Calculated properties

Formula	Space group	Case	Functional	Remark	ΔEf [eV]
Al2B4N5As	R3	neutral nitrogen vacancy (site 2 of 3), relative to the pure elements, supercell of 48 atoms	r2SCAN+rVV10	-	5.20
In2Pd4CaSr	P-6m2	neutral antisite calcium on the strontium sublattice, relative to the pure elements, supercell of 32 atoms	DFT-PBEsol	-	-0.05
SrMg2Rh2	P4/mbm	neutral Sr vacancy, 30-atom cell, from the pure elements	DFT (LDA)	doubtful: it includes the strain energy of another functional's geometry	1.75
Ti3ZrN2	Amm2	neutral nitrogen vacancy (next to 5 Ti and 1 Zr), relative to the pure elements, supercell of 24 atoms	MACE-MPA-0 (machine-learned potential)	-	4.06